DFT results

Compound, Space group, Theory, Result, experiment
CuInSnSe4, I-4, r2SCAN meta-GGA, calculated density 5.37 g/cc; formation energy ΔEcp relative to the most competing phases 6 meV per atom; crystal binding energy relative to isolated atoms 3.31 eV/atom, CuInSnSe4 (tetragonal): density = 5.7 g/cm³ (experimental)
CaSbO2Cl, "Cmcm, No. 63", r2SCAN+rVV10, calculated density 4.52 g/cc; formation energy ΔEcp relative to the most competing phases -43 meV per atom; crystal binding energy relative to isolated atoms 4.75 eV/atom, -
In7GaSb8, "F-43m, No. 216", r2SCAN+rVV10, calculated density 5.66 g/cc; formation energy ΔEcp relative to the most competing phases 7 meV per atom; crystal binding energy relative to isolated atoms 2.94 eV/atom, -
Ruddlesden–Popper Sr4Ti3O10, -, r2SCAN meta-GGA, calculated density 5.06 g/cc; formation energy ΔEcp relative to the most competing phases -1 meV per atom; crystal binding energy relative to isolated atoms 6.33 eV/atom, -
Zr4AgIn3, "I4/mmm, No. 139", r2SCAN meta-GGA, calculated density 7.94 g/cc; formation energy ΔEcp relative to the most competing phases 25 meV per atom; crystal binding energy relative to isolated atoms 4.43 eV/atom; density of states at the Fermi energy 0.84 per eV per atom, -
Na3InS3, C2/c, r2SCAN meta-GGA, calculated density 2.65 g/cc; formation energy ΔEcp relative to the most competing phases 5 meV per atom; crystal binding energy relative to isolated atoms 3.26 eV/atom, -
BaY2ZnO5, I4/mcm, r2SCAN meta-GGA, calculated density 6.26 g/cc; formation energy ΔEcp relative to the most competing phases 31 meV per atom; crystal binding energy relative to isolated atoms 6.02 eV/atom, -
GaAl3O6, "R-3, No. 148", r2SCAN meta-GGA, calculated density 4.66 g/cc; formation energy ΔEcp relative to the most competing phases 13 meV per atom; crystal binding energy relative to isolated atoms 6.06 eV/atom, -